Computed values

Task: estimate the r²SCAN+rVV10 result for SrB₂Br₈ in C2/c, No. 15.
Answer: E_above_hull 28 meV atom⁻¹, atomisation energy per atom 3.44 eV per atom and crystallographic density D_x 3.84 g/cc

Q: What does DFT (r2SCAN) give for ordered CaIn₀.₅Ga₀.₅F₄ in P2/m, No. 10?
A: The CBM effective mass is 0.84 m₀.